First-principles data

WAs (P4/nmm, no. 129)
functional: DFT-r2SCAN
DOS near EF (about ±0.2 eV): 0.459 states/eV per atom
average Fermi velocity: 6.150 10⁵ m/s

Li2LaYTe4 (P2/m, no. 10)
functional: DFT-r2SCAN
ΔHf: -1.57 eV atom⁻¹

Al3BP3As (Pmm2, no. 25), +1% biaxial strain in the (001) plane
functional: PET-OMat-S (machine-learned potential)
mean κ_lat (T = 300 K): 26.79 W/mK
orientation-averaged phonon thermal conductivity at 300 K for isotopically pure material: 26.86 W/mK

VAu (P2/m, no. 10)
functional: DFT-PBEsol
bulk elastic modulus: 203 GPa

Be2Mg2SeTe3 (R3m)
functional: DFT-PBEsol
lowest zone-centre optic mode frequency (negative when imaginary): 25.93 cm^-1
average electronic part of the relative permittivity: 6.357
n_avg (long-wavelength limit, mean over directions): 2.521
birefringence Δn (ne − no): -0.026

NaSnAlF6 (P1, no. 1)
functional: DFT-PBEsol
remark: doubtful
average electron effective mass: 0.79 m_e

MgHfFe4 (F-43m, no. 216)
functional: HISS
DOS near EF (about ±0.2 eV): 0.454 states/eV per atom
DOS spin polarization near EF: -13.27 %
maximum local spin moment: 3.138 μ_B

CsCl-type RhZn
functional: PBEsol+DMFT
maximum long-time d-shell magnetic moment in the paramagnetic phase: 0.082 μ_B
maximum equal-time d-shell moment: 1.079 μ_B
QP mass enhancement: 1.176

Ta5Ge (P2/m, no. 10)
functional: HSE12s
DOS near EF (about ±0.4 eV): 0.590 states/eV per atom

SnSi2 (I-4m2), +1% biaxial strain in the (001) plane
functional: GW (G0W0@r2SCAN)
calculated VBM–CBM gap: 0.73 eV

TaRu3Al2 (Cmmm, no. 65)
functional: HSEsol
calculated VBM–CBM gap: 0.00 eV

NaLi2MoF6 (R-3), +3% uniaxial strain along [0001], other dimensions held
functional: TASK
maximum local spin moment: 2.717 μ_B

NbV3Ni8 (Immm), +0.5% biaxial strain in the (001) plane
functional: DFT-r2SCAN
longest Nb bond length in the first coordination shell: 2.610 Å
(001) out-of-plane strain: -0.321 %

BaYZn3Ag (Cc, no. 9)
functional: DFT-r2SCAN
DOS near EF (about ±0.4 eV): 0.686 states/eV per atom
largest normal-mode wavenumber at the simulation cell's Brillouin-zone center: 174.8 cm^-1
energy of mixing ΔE_mix (reference states: BaYZn4 and BaYAg4, both in space group Immm): 3.557 meV/atom

Ta2Pt (I4/mcm, no. 140)
functional: r2SCAN+rVV10
ΔHf: -0.47 eV atom⁻¹

SnPbSe2 (P63mc, no. 186)
functional: BEEF-vdW
remark: without LO-TO splitting
ω_max(Γ): 186 cm^-1